HSE06 gives the Cl_{C}–N_{C} center in 4H-SiC [No. 186] (4H polytype, charge +1, spin 1/2, on the hexagonal site of C and the hexagonal site of C, about C1 symmetry, nucleus: C with 4 Si at 1.83 to 1.91 Å, 1.83 Å from the atom with the most spin) a principal ¹³C hyperfine value (smallest in size) of 28.7 MHz, a principal ¹³C hyperfine value (middle in size) of 29.0 MHz, a principal ¹³C hyperfine value (largest in size) of 33.8 MHz and a core-polarization part of the isotropic ¹³C hyperfine coupling of 0.23 MHz. HSE06 predicts that the Ag_{C} defect in cubic diamond (C) (charge +2, spin 1/2, about C3v symmetry, nucleus: C with 4 C at 1.52 to 1.55 Å, 2.25 Å from the atom with the most spin, mean of 3 alike) has a principal ¹³C hyperfine value (smallest in size) of 30.1 MHz, a principal ¹³C hyperfine value (middle in size) of 30.4 MHz, a principal ¹³C hyperfine value (largest in size) of 46.4 MHz and a core-polarization part of the isotropic ¹³C hyperfine coupling of -4.83 MHz.